{"compound": "SrBi2O6", "space_group": "P-31m", "system": "+1% uniaxial strain along [11-20]", "method": "DD-r²SCANH", "onset energy of strong light absorption (abs. coeff. 10/μm) [eV]": 4.131, "reflectance at 589 nm [%]": 10.95, "n(589 nm)": 1.989, "imaginary refractive index (589 nm)": 0.000, "n(193 nm)": 2.033, "imaginary refractive index (193 nm)": 0.539}
{"compound": "orthorhombic HgBrI", "space_group": "Cmc21, orthorhombic", "system": "at 1 GPa", "method": "DD-RSH-CAM", "onset energy of strong light absorption (abs. coeff. 10/μm) [eV]": 4.222, "reflectance at 589 nm [%]": 14.44, "n(589 nm)": 2.226, "imaginary refractive index (589 nm)": 0.000, "n(193 nm)": 2.848, "imaginary refractive index (193 nm)": 0.943}
{"compound": "monoclinic RuO4", "space_group": "C2/c, monoclinic", "system": "uniaxial strain ε = +1.5% along [100]", "method": "PBEsol0", "onset energy of strong light absorption (abs. coeff. 10/μm) [eV]": 4.382, "reflectance at 589 nm [%]": 15.77, "n(589 nm)": 2.317, "imaginary refractive index (589 nm)": 0.000, "n(193 nm)": 1.545, "imaginary refractive index (193 nm)": 0.490}
{"compound": "SrZnF4", "space_group": "I41/a", "lab value": "refractive index = 1.455 (at 589 nm)", "method": "HSE06", "onset energy of strong light absorption (abs. coeff. 10/μm) [eV]": 8.446, "reflectance at 589 nm [%]": 3.186, "n(589 nm)": 1.435, "imaginary refractive index (589 nm)": 0.000, "n(193 nm)": 1.521, "imaginary refractive index (193 nm)": 0.000}
{"compound": "orthorhombic K2Ag2TiSe4", "space_group": "C222, orthorhombic", "method": "PBEsol", "onset energy of strong light absorption (abs. coeff. 10/μm) [eV]": 2.075, "reflectance at 589 nm [%]": 30.89, "n(589 nm)": 3.416, "imaginary refractive index (589 nm)": 0.519, "n(193 nm)": 2.097, "imaginary refractive index (193 nm)": 1.477}
{"compound": "rhombohedral B5AlN4As2", "space_group": "R3, rhombohedral", "method": "PBEsol", "onset energy of strong light absorption (abs. coeff. 10/μm) [eV]": 2.850, "reflectance at 589 nm [%]": 26.96, "n(589 nm)": 3.159, "imaginary refractive index (589 nm)": 0.065, "n(193 nm)": 2.772, "imaginary refractive index (193 nm)": 1.669}
{"compound": "zinc-blende MgSe", "space_group": "F-43m, cubic", "system": "-1.5% (001) biaxial strain", "lab value": "unstrained MgSe (phase not stated): refractive index = 2.42 (at 589 nm)", "method": "mTASK", "onset energy of strong light absorption (abs. coeff. 10/μm) [eV]": 6.709, "reflectance at 589 nm [%]": 8.696, "n(589 nm)": 1.836, "imaginary refractive index (589 nm)": 0.000, "n(193 nm)": 2.440, "imaginary refractive index (193 nm)": 0.110}
{"compound": "ScIn6GaN8", "space_group": "P3m1", "method": "r2SCAN", "onset energy of strong light absorption (abs. coeff. 10/μm) [eV]": 2.430, "reflectance at 589 nm [%]": 20.21, "n(589 nm)": 2.578, "imaginary refractive index (589 nm)": 0.350, "n(193 nm)": 1.997, "imaginary refractive index (193 nm)": 1.415}